DFT results

* the gas-phase reaction AlCl2(SMe) → AlCl2 + SMe: PBE0-D3(BJ) (remark: not checked against measurements) bond dissociation enthalpy at 298 K 353.7 kJ/mol, reaction entropy at 298 K and 1 bar 158 J/(mol K)
* the gas-phase reaction GeH3(OSiMe3) → GeH3 + OSiMe3: ωB97M-V//PBE0-D3(BJ) (remark: not checked against measurements) bond dissociation enthalpy at 298 K 426.0 kJ/mol, Gibbs energy of reaction at 298 K and 1 bar 380 kJ/mol, Gibbs energy of reaction at 500 K and 1 bar 346 kJ/mol, Gibbs energy of reaction at 700 K and 1 bar 312 kJ/mol
* the gas-phase reaction CF3Cl → CF3 + Cl: r²SCAN-D4//PBE0-D3(BJ) bond dissociation enthalpy at 298 K 350.5 kJ/mol
* gas-phase reaction ZrF4(PMe3) → ZrF4 + PMe3: CCSD(T)//PBE0-D3(BJ) (remark: not checked against measurements) bond dissociation enthalpy at 298 K 80.7 kJ/mol
* gas-phase reaction SiCpCl3 → SiCpCl2 + Cl: ωB97M-V//PBE0-D3(BJ) bond dissociation enthalpy at 298 K 472.5 kJ/mol, Gibbs energy of reaction at 298 K and 1 bar 429 kJ/mol, Gibbs energy of reaction at 500 K and 1 bar 400 kJ/mol, Gibbs energy of reaction at 700 K and 1 bar 370 kJ/mol
* gas-phase reaction InF3(NMe3) → InF3 + NMe3: PBE0-D3(BJ) (remark: this method missed its lab check) bond dissociation enthalpy at 298 K 157.1 kJ/mol, reaction entropy at 298 K and 1 bar 157 J/(mol K)
* the gas-phase reaction SiMe3(SH) → SiMe3 + SH: PBE0-D3(BJ) (remark: not checked against measurements) bond dissociation enthalpy at 298 K 385.8 kJ/mol, reaction entropy at 298 K and 1 bar 148 J/(mol K)
* the gas-phase reaction Fe(CO)4(NH3) → Fe(CO)4 + NH3: CCSD(T)//PBE0-D3(BJ) (remark: a ground state's spin is unsure; the program warned about an electronic state; a large T1 diagnostic) bond dissociation enthalpy at 298 K 130.2 kJ/mol
* gas-phase reaction SiH2(thf) → SiH2 + THF, thf: tetrahydrofuran: CCSD(T)//PBE0-D3(BJ) (remark: not checked against measurements) bond dissociation enthalpy at 298 K 91.2 kJ/mol
* gas-phase reaction ZrCl(OMe)3 → Zr(OMe)3 + Cl: ωB97M(2)//PBE0-D3(BJ) (remark: not checked against measurements) bond dissociation enthalpy at 298 K 500.5 kJ/mol
* gas-phase reaction ReI3 → ReI2 + I: CCSD(T)//PBE0-D3(BJ) bond dissociation enthalpy at 298 K 198.3 kJ/mol
* gas-phase reaction InMe2Br → InMeBr + Me: r²SCAN-D4//PBE0-D3(BJ) (remark: not checked against measurements) bond dissociation enthalpy at 298 K 232.2 kJ/mol
* gas-phase reaction CrO2Cl2 → CrOCl2 + O: PBE0-D3(BJ) (remark: not checked against measurements) bond dissociation enthalpy at 298 K 344.1 kJ/mol, reaction entropy at 298 K and 1 bar 163 J/(mol K)
* the gas-phase reaction Ga(iPrCp)3 → Ga(iPrCp)2 + iPrCp: PBE0-D3(BJ) (remark: not checked against measurements; a species has a lower, rearranged form) bond dissociation enthalpy at 298 K 252.2 kJ/mol, reaction entropy at 298 K and 1 bar 245 J/(mol K)
* gas-phase reaction W(C2Me2)(CO)5 → W(C2Me2)(CO)4 + CO, C2Me2: 2-butyne: PBE0-D3(BJ) (remark: this method missed its lab check) bond dissociation enthalpy at 298 K 84.5 kJ/mol, reaction entropy at 298 K and 1 bar 144 J/(mol K)
* gas-phase reaction Ga(NMe2) → Ga + NMe2: r²SCAN-D4//PBE0-D3(BJ) (remark: not checked against measurements) bond dissociation enthalpy at 298 K 290.0 kJ/mol
* gas-phase reaction ClF3 → ClF2 + F: ωB97M(2)//PBE0-D3(BJ) (remark: not checked against measurements) bond dissociation enthalpy at 298 K 190.1 kJ/mol
* gas-phase reaction PtI4 → PtI3 + I: r²SCAN-D4//PBE0-D3(BJ) (remark: not checked against measurements; the program warned about an electronic state; a species has a lower, rearranged form) bond dissociation enthalpy at 298 K 145.3 kJ/mol
* gas-phase reaction Zr(OMe)3(SH) → Zr(OMe)3 + SH: ωB97M(2)//PBE0-D3(BJ) (remark: not checked against measurements) bond dissociation enthalpy at 298 K 379.9 kJ/mol
* the gas-phase reaction SiCl4(CO) → SiCl4 + CO: CCSD(T)//PBE0-D3(BJ) (remark: not checked against measurements; a ligand is only loosely held) bond dissociation enthalpy at 298 K 0.8 kJ/mol
* gas-phase reaction RhCl3 → RhCl2 + Cl: PBE0-D3(BJ) (remark: not checked against measurements; a ground state's spin is unsure) bond dissociation enthalpy at 298 K 199.5 kJ/mol, reaction entropy at 298 K and 1 bar 121 J/(mol K)
* gas-phase reaction TaCl4(NEt2) → TaCl4 + NEt2: CCSD(T)//PBE0-D3(BJ) (remark: not checked against measurements) bond dissociation enthalpy at 298 K 322.9 kJ/mol
* the gas-phase reaction WOF4(NMe3) → WOF4 + NMe3: CCSD(T)//PBE0-D3(BJ) bond dissociation enthalpy at 298 K 122.0 kJ/mol
* the gas-phase reaction Pt(vtms)(CO)3 → Pt(CO)3 + SiMe3(vinyl), vtms: vinyltrimethylsilane: CCSD(T)//PBE0-D3(BJ) (remark: not checked against measurements) bond dissociation enthalpy at 298 K 40.1 kJ/mol
* gas-phase reaction GaH2(iBu) → GaH2 + iBu: r²SCAN-D4//PBE0-D3(BJ) (remark: not checked against measurements) bond dissociation enthalpy at 298 K 276.8 kJ/mol
* gas-phase reaction ZrBr(OMe)3 → ZrBr(OMe)2 + OMe: ωB97M(2)//PBE0-D3(BJ) (remark: not checked against measurements) bond dissociation enthalpy at 298 K 474.4 kJ/mol
* gas-phase reaction Ba(nacnac)2 → Ba(nacnac) + nacnac, nacnac: N,N'-dimethyl-2,4-pentanediiminato: PBE0-D3(BJ) (remark: not checked against measurements) bond dissociation enthalpy at 298 K 355.4 kJ/mol, reaction entropy at 298 K and 1 bar 201 J/(mol K)
* gas-phase reaction PdBr → Pd + Br: ωB97M(2)//PBE0-D3(BJ) (remark: not checked against measurements) bond dissociation enthalpy at 298 K 232.7 kJ/mol
* gas-phase reaction GaMe3(CO) → GaMe3 + CO: CCSD(T)//PBE0-D3(BJ) bond dissociation enthalpy at 298 K 15.7 kJ/mol
* gas-phase reaction TiCl(OiPr)3 → TiCl(OiPr)2 + OiPr: ωB97M(2)//PBE0-D3(BJ) (remark: not checked against measurements) bond dissociation enthalpy at 298 K 411.5 kJ/mol
* gas-phase reaction InH2(SiH3) → InH2 + SiH3: ωB97M-V//PBE0-D3(BJ) (remark: not checked against measurements) bond dissociation enthalpy at 298 K 266.2 kJ/mol, Gibbs energy of reaction at 298 K and 1 bar 230 kJ/mol, Gibbs energy of reaction at 500 K and 1 bar 204 kJ/mol, Gibbs energy of reaction at 700 K and 1 bar 179 kJ/mol
* gas-phase reaction Cr(CO)5(PF3) → Cr(CO)5 + PF3: r²SCAN-D4//PBE0-D3(BJ) (remark: this method missed its lab check) bond dissociation enthalpy at 298 K 172.5 kJ/mol